Calculated properties

| Compound | Case | Method | Remark | Reaction energy of the ligand's uptake [eV] |
|---|---|---|---|---|
| pristine monoclinic HfO2(-111) | reaction Hf* + Hacnac(g) → Hf(acnac)* + H* (on O) (acnac = 4-iminopent-2-en-2-olate) at a top Hf atom (originally bonded to 6 O), A = 1.31 nm² per surface cell | rev-vdW-DF2//r2SCAN+rVV10 | not checked against measurements | -2.13 |
| anatase TiO2(101) covered with 10.3 F per nm² | reaction TiCl* + F* + HCl(g) → TiCl2* + HF(g) at a top Ti atom (originally bonded to 4 O and 2 F), A = 1.16 nm² per surface cell | ωB97M-V//r2SCAN+rVV10 | not checked against measurements; a state may be metastable | 0.37 |
| fluorinated (110) surface of rutile SnO2 bearing 9.3 F atoms per nm² | reaction Sn* + F* + CH3OH(g) → Sn(OCH3)* + HF(g) at a top Sn atom (originally bonded to 5 O and 1 F), A = 1.29 nm² per surface cell | RPBE//r2SCAN+rVV10 | not checked against measurements; a state may be metastable; its electronic state is in doubt; sensitive to the slab's thickness | 0.46 |
| HfF4(100) with one added HfF4 unit | reaction HfBr* + F* + SiBr4(g) → HfBr2* + SiFBr3(g) at the added Hf atom (originally bonded to 6 F), A = 1.52 nm² per surface cell | r2SCAN+rVV10 | not checked against measurements | -0.27 |
| (100) surface of HfF4 | reaction Hf(OCH3)3* + F* + CH3OH(g) → Hf(OCH3)4* + HF(g) at a top Hf atom (originally bonded to 6 F), A = 1.52 nm² per surface cell | rev-vdW-DF2//r2SCAN+rVV10 | not checked against measurements; a state may be metastable | 0.56 |
| fluorinated β-Ga2O3(010), θ(F) = 11.6 nm⁻² | reaction GaBr* + F* + HBr(g) → GaBr2* + HF(g) at a top Ga atom (originally bonded to 3 F and 2 O), A = 1.37 nm² per surface cell | ωB97M-V//r2SCAN+rVV10 | not checked against measurements; a state may be metastable; the surface is metastable, as it has a lower form | -0.01 |
| ScF3(100) (5-fold-coordinated site) | reaction Sc* + F* + HNMe2(g) → Sc(NMe2)* + HF(g) at a top Sc atom (originally bonded to 5 F), A = 1.62 nm² per surface cell | RPBE//r2SCAN+rVV10 | not checked against measurements; a state may be metastable | 1.74 |
| (110) surface of NiF2 | reaction Ni* + F* + HCl(g) → NiCl* + HF(g) at a top Ni atom (originally bonded to 5 F), A = 1.20 nm² per surface cell | r2SCAN+rVV10 | not checked against measurements; a state may be metastable | 0.00 |
| 5-fold site of α-AlF3(01-12) | reaction Al(NH3)* + NH3(g) → Al(NH3)2* at a top Al atom (originally bonded to 5 F), A = 1.92 nm² per surface cell | ωB97M-V//r2SCAN+rVV10 | not checked against measurements; a state may be metastable | 0.36 |
| (0001) surface of LaF3 | reaction La(NMe2)2* + F* + HNMe2(g) → La(NMe2)3* + HF(g) at a top La atom (originally bonded to 9 F), A = 1.33 nm² per surface cell | rev-vdW-DF2//r2SCAN+rVV10 | not checked against measurements; a state may be metastable | 2.16 |
| fluorinated monoclinic ZrO2(-111), with 18.0 F per nm² | reaction ZrBr3* + F* + HBr(g) → ZrBr4* + HF(g) at a top Zr atom (originally bonded to already come out onto the surface, 6.4 Å from its site, and has 6 F), in a rebuilt form of the surface, 1.33 nm² cell | ωB97M-V//r2SCAN+rVV10 | not checked against measurements; a state may be metastable; includes a rearrangement of the surface; the surface has many rebuilt forms, and lower ones may exist; the surface is metastable, as it has a lower form | 0.40 |
| amorphous AlOF model | reaction Al(NMe2)* + F* + Ga(NMe2)3(g) → Al(NMe2)2* + GaF(NMe2)2(g) at a top Al atom (originally bonded to 4 F and 2 O), rebuilt surface structure, A_cell = 1.39 nm² | r2SCAN+rVV10 | not checked against measurements; one site of one small amorphous model | 0.20 |
| β-phase ZrF4(100) with a single added ZrF4 unit | reaction Zr* + F* + CH4(g) → Zr(CH3)* + HF(g) at the added Zr atom (originally bonded to 6 F), A = 1.54 nm² per surface cell | r2SCAN+rVV10 | not checked against measurements | 2.41 |
| (10-14) surface of CoCl2 | reaction Co(C2H5)* + Cl* + C2H6(g) → Co(C2H5)2* + HCl(g) at a top Co atom (originally bonded to 5 Cl), A = 1.49 nm² per surface cell | rev-vdW-DF2//r2SCAN+rVV10 | not checked against measurements; another spin state is close in energy; its electronic state is in doubt | 1.59 |
| (110) surface of MgF2 | reaction Mg(HCOO)* + F* + HCOOH(g) → Mg(HCOO)2* + HF(g) at a top Mg atom (originally bonded to 5 F), A = 1.58 nm² per surface cell | rev-vdW-DF2//r2SCAN+rVV10 | not checked against measurements; a state may be metastable | 0.33 |
| bare bixbyite Y2O3(111) | reaction Y* + HCOOH(g) → Y(HCOO)* + H* (on O) at a top Y atom (originally bonded to 5 O), 1.94 nm² cell | rev-vdW-DF2//r2SCAN+rVV10 | not checked against measurements; a state may be metastable | -2.48 |